First-principles data

hexagonal ordered Sn<sub>0.5</sub>Ge<sub>0.5</sub> (P6<sub>3</sub>mc) by PBEsol (remark: doubtful: it includes the strain energy of another functional's geometry) => E − E(P2/c) -49.62 meV atom⁻¹